First-principles data

crystal  space group  system  theory  remark  result
CsFeS2O8  P-3  N substituting for O (2-fold site), 12.5% N  LDA+U  not the ground state  net spin magnetic moment per cell 4 Bohr magnetons; maximum atom-resolved spin moment 4.122 Bohr magnetons
monoclinic Mg₂O₇Zn₅  No. 12  substitutional Ag impurity at the Zn site (site 1 of 3), 1 in every 15 substituted  r2SCAN+D3(BJ)  -  net spin magnetic moment per cell 1 Bohr magnetons; maximum atom-resolved spin moment 0.402 Bohr magnetons
rhombohedral AlCuF₆  No. 148  neutral interstitial H atom, supercell of 32 atoms  DFT-PBEsol  -  net spin magnetic moment per cell 7 Bohr magnetons; maximum atom-resolved spin moment 1.082 Bohr magnetons
stannite Cu₂SiTe₄Zn  -  substitutional Fe impurity at the Si site, 1 in every 4 substituted  DFT-PBEsol  doubtful: the moment doesn't fit the electron count, so bands are partly filled on this k-mesh  net spin magnetic moment per cell 3.776 Bohr magnetons; maximum atom-resolved spin moment 3.035 Bohr magnetons
rutile GeO2  P42/mnm  V substituting for Ge, 1 in 8  mTASK  -  net spin magnetic moment per cell 1 Bohr magnetons; maximum atom-resolved spin moment 1.122 Bohr magnetons
monoclinic ordered Sr₀.₂₅Ca₀.₇₅HfO₃  No. 6  substitutional Sb impurity at the Ca site (site 2 of 3), 1 in every 6 substituted  DFT-r2SCAN  -  net spin magnetic moment per cell 1 Bohr magnetons; maximum atom-resolved spin moment 0.182 Bohr magnetons
KVS2O8  R-3  F substituting for O (4-fold site), 1 in 32  SCAN+rVV10  -  net spin magnetic moment per cell 9 Bohr magnetons; maximum atom-resolved spin moment 2.145 Bohr magnetons
CeH₂O₆P₂  -  substitutional Ta impurity at the Ce site in a sheet, 1 in every 4 substituted  optB86b-vdW  -  net spin magnetic moment per cell 1 Bohr magnetons; maximum atom-resolved spin moment 0.345 Bohr magnetons
rhombohedral BiFeO3  R3c  P substituting for Fe, 1 in 6  DFT-PBEsol  doubtful: the moment doesn't fit the electron count, so bands are partly filled on this k-mesh  net spin magnetic moment per cell 3.604 Bohr magnetons; maximum atom-resolved spin moment 3.524 Bohr magnetons
CuSO3  C2/m  neutral O vacancy (3-fold site), 30-atom cell  SCAN+rVV10  -  net spin magnetic moment per cell 0.001 Bohr magnetons; maximum atom-resolved spin moment 0.613 Bohr magnetons
SrGaAlS4  P4/nbm  Hg substituting for Al, 1 in 4  DFT-r2SCAN  -  net spin magnetic moment per cell 1 Bohr magnetons; maximum atom-resolved spin moment 0.137 Bohr magnetons
monoclinic Cl₃TlZn  No. 12  neutral Zn vacancy, supercell of 30 atoms  DFT (LDA)  -  net spin magnetic moment per cell 1.998 Bohr magnetons; maximum atom-resolved spin moment 0.342 Bohr magnetons
trigonal Cl₆InNiRb  No. 149  neutral In self-interstitial, supercell of 27 atoms  DFT-PBEsol  -  net spin magnetic moment per cell 5 Bohr magnetons; maximum atom-resolved spin moment 1.302 Bohr magnetons
tetragonal Cl₄Fr₂Mn  No. 139  substitutional O impurity at the Cl site (next to 2 Mn), 1 in every 16 substituted  DFT-PBEsol  -  net spin magnetic moment per cell 1 Bohr magnetons; maximum atom-resolved spin moment 4.356 Bohr magnetons
geikielite (MgTiO3)  R-3  Cu substituting for Ti, 12.5% Cu  DFT-PBEsol  -  net spin magnetic moment per cell 1 Bohr magnetons; maximum atom-resolved spin moment 0.433 Bohr magnetons
monoclinic ordered Sc₂Hf₀.₅Ti₀.₅O₅  No. 8  substitutional Hg impurity at the Sc site (site 1 of 4), 1 in every 12 substituted  r2SCAN+D3(BJ)-ATM  -  net spin magnetic moment per cell 1 Bohr magnetons; maximum atom-resolved spin moment 0.294 Bohr magnetons
tetragonal Al₂NiO₄  No. 141  substitutional Li impurity at the Ni site, 1 in every 4 substituted  DFT-HSE06  -  net spin magnetic moment per cell 7 Bohr magnetons; maximum atom-resolved spin moment 2.093 Bohr magnetons
orthorhombic CaO₅V₂  No. 59  substitutional Sc impurity at the vanadium site, 1 in every 8 substituted  BEEF-vdW  doubtful: the moment doesn't fit the electron count, so bands are partly filled on this k-mesh  net spin magnetic moment per cell 0.647 Bohr magnetons; maximum atom-resolved spin moment 0.914 Bohr magnetons
AsMnSe₄  -  substitutional Ti impurity at the Mn site in a sheet, Ti doping level: 25%  HISS  -  net spin magnetic moment per cell 7.998 Bohr magnetons; maximum atom-resolved spin moment 3.533 Bohr magnetons
CsLaTe2  R-3m  Bi substituting for Te, 1 in 14  r2SCAN+D3(BJ)-ATM  -  net spin magnetic moment per cell 1 Bohr magnetons; maximum atom-resolved spin moment 0.483 Bohr magnetons
tetragonal BiCa₂K₂Sb  No. 99  substitutional Te impurity at the Bi site, 1 in every 4 substituted  PBEsol+D3(BJ)  doubtful: the moment doesn't fit the electron count, so bands are partly filled on this k-mesh  net spin magnetic moment per cell 0.775 Bohr magnetons; maximum atom-resolved spin moment 0.023 Bohr magnetons
tetragonal Al₂MgO₄  No. 141  substitutional Ag impurity at the Al site, 1 in every 8 substituted  DFT-r2SCAN  -  net spin magnetic moment per cell 1.999 Bohr magnetons; maximum atom-resolved spin moment 0.735 Bohr magnetons
NaBS2  R-3c  Sb substituting for S (2-fold site), 1 in 24  BLYP  -  net spin magnetic moment per cell 0.999 Bohr magnetons; maximum atom-resolved spin moment 0.277 Bohr magnetons
rhombohedral Al₆C₃N₂  No. 166  substitutional Mo impurity at the Al site (next to 3 C), 1 in every 18 substituted  GAM  doubtful: the moment doesn't fit the electron count, so bands are partly filled on this k-mesh  net spin magnetic moment per cell 1.96 Bohr magnetons; maximum atom-resolved spin moment 1.232 Bohr magnetons
sillimanite (Al2SiO5)  Pnma  Bi substituting for Si, 1 in 4  PBEsol+SOC  -  net spin magnetic moment per cell 0.999 Bohr magnetons; maximum atom-resolved spin moment 0.311 Bohr magnetons; maximum magnitude of the site-projected orbital moment 0.002 Bohr magnetons
1T-S₂Ti  -  substitutional Fe impurity at the Ti site, 1 in every 9 substituted  r2SCAN+rVV10  doubtful: the moment doesn't fit the electron count, so bands are partly filled on this k-mesh  net spin magnetic moment per cell 4.246 Bohr magnetons; maximum atom-resolved spin moment 3.457 Bohr magnetons
orthorhombic Li₂O  No. 62  substitutional P impurity at the O site, P doping level: 25%  AM05  doubtful  net spin magnetic moment per cell 0.111 Bohr magnetons; maximum atom-resolved spin moment 0.059 Bohr magnetons
Cs2PbCl6  P-3  neutral Cl vacancy, 27-atom cell  DFT-r2SCAN  -  net spin magnetic moment per cell 0.998 Bohr magnetons; maximum atom-resolved spin moment 0.194 Bohr magnetons
rhombohedral F₆TaTl  No. 148  neutral interstitial H atom, supercell of 32 atoms  N12  -  net spin magnetic moment per cell 0.998 Bohr magnetons; maximum atom-resolved spin moment 0.361 Bohr magnetons
rhombohedral ordered Cd₀.₃₇₅Hg₀.₁₂₅Zn₀.₅Te  No. 160  substitutional vanadium impurity at the Zn site (site 2 of 4), 1 in every 12 substituted  DFT-PBEsol  doubtful: it relaxed to a cell whose proportions differ from the given one's by over 8%  net spin magnetic moment per cell 2.875 Bohr magnetons; maximum atom-resolved spin moment 2.415 Bohr magnetons
monoclinic Cs₂PdSeTe  No. 8  substitutional Br impurity at the Te site, 1 in every 7 substituted  r2SCAN+D3(BJ)  -  net spin magnetic moment per cell 1 Bohr magnetons; maximum atom-resolved spin moment 0.427 Bohr magnetons
monoclinic AgAuO₄Sr₂  No. 12  neutral interstitial F atom, supercell of 24 atoms  DFT-PBEsol  doubtful: the moment doesn't fit the electron count, so bands are partly filled on this k-mesh  net spin magnetic moment per cell 0.628 Bohr magnetons; maximum atom-resolved spin moment 0.080 Bohr magnetons